AsRhS (P213, cubic), (001)-oriented surface, film 14.4 angstroms in thickness; PET-OMat-S (machine-learned potential); surface energy 1.0 J/m2
GaLaRh (P4/nmm, tetragonal), (100)-oriented surface, film 6.4 angstroms in thickness; mBEEF (remark: doubtful: it includes the strain energy of another functional's geometry); surface energy 1.0 J/m2
CO3Tl2 (C2/m, monoclinic), (001)-oriented surface, film 6.4 angstroms in thickness; r2SCAN+rVV10; surface energy 0.2 J/m2
AlFe2 (I41/amd, tetragonal), (110)-oriented surface, film 7.6 angstroms in thickness; HISS (remark: doubtful: it includes the strain energy of another functional's geometry); surface energy 1.9 J/m2
Ag2Al2Sr (I4/mmm, tetragonal), (100)-oriented surface, film 4.3 angstroms in thickness; rev-vdW-DF2 (remark: doubtful: it includes the strain energy of another functional's geometry); surface energy 1.0 J/m2
Au3BiIn3Sb2 (P3m1, trigonal), (11-20)-oriented surface, film 6.9 angstroms in thickness; HSE06 hybrid DFT (remark: doubtful: it includes the strain energy of another functional's geometry); surface energy 0.4 J/m2
V3W (Fm-3m, cubic), (110)-oriented surface, film 10.6 angstroms in thickness; HSE06 hybrid DFT (remark: doubtful: it includes the strain energy of another functional's geometry); surface energy 2.9 J/m2
V3Zn3Al (P63/m), (0001) surface, 4.3 Å film; r2SCAN meta-GGA; surface energy 1.7 J/m2